Computed values

2H-tin disulfide, +1.6% equibiaxial strain in (10-10), other strain components zero / HSE06+D3 / calculated E_gap: 2.43 eV [measured: unstrained SnS2 (P-3m1): band gap = 2.2 eV (298 K, direct)]
V2WMoSi4 (Pmm2) / HISS (remark: doubtful: it relaxed to a cell whose proportions differ from the given one's by over 8%) / calculated E_gap: 0.00 eV
sphalerite-type cadmium selenide, +2% equibiaxial strain in (110) / hybrid DFT (HSE06) / calculated E_gap: 1.33 eV [measured: unstrained CdSe (sphalerite, F-43m): band gap = 1.7 eV (300 K, direct)]
PtS2 (platinum disulfide) (R-3m), -1.2% equibiaxial strain in (0001) / GW (G₀W₀@PBE) / calculated E_gap: 1.25 eV [measured: unstrained PtS2 (P-3m1): band gap = 0.95 eV]
Ba4Se3Te (Pmmm) / r²SCAN50 / calculated E_gap: 4.84 eV
ZnGa2SeSTe2 (P1) / hybrid DFT (HSE06) / calculated E_gap: 2.16 eV
Ga3BiSeTe5 (Cm), in the BiSb3SeTe5 lattice / DFT (LDA) / calculated E_gap: 0.00 eV
Mg6TeS5 (Cm) / B1WC / calculated E_gap: 3.42 eV
As2GeO5 (Cmc21) / LC-ωPBE / calculated E_gap: 9.24 eV
AtCl3 (Cmc21), shear strain of +5.4% between the [100] and [001] directions / LDA (VWN) / calculated E_gap: 1.14 eV
Mg2HgSTe2 (Imm2) / DFT-PBEsol / calculated E_gap: 0.95 eV
Sn2Ge2Te5Se3 (P1) / HISS (remark: doubtful: it relaxed to a cell whose proportions differ from the given one's by over 8%) / calculated E_gap: 1.08 eV